DFT results

## Nb12RhSn3 in Pmmm
r²SCAN results
minimum Nb–Nb interatomic distance: 2.45 Å
nearest-neighbour Nb–Rh distance: 2.88 Å
nearest-neighbour Nb–Sn distance: 2.91 Å

## Sr5Ge3F in I4/mcm
r²SCAN results
nearest-neighbour Sr–F distance: 2.48 Å
minimum Ge–Ge interatomic distance: 2.55 Å
nearest-neighbour Sr–Ge distance: 3.29 Å

## TaTe5 in Cmcm
r2SCAN+rVV10 results
minimum Te–Te interatomic distance: 2.79 Å
nearest-neighbour Ta–Te distance: 2.85 Å

## Sn2O(PO4)2 in Pnma
r²SCAN results
nearest-neighbour P–O distance: 1.51 Å
nearest-neighbour Sn–O distance: 1.99 Å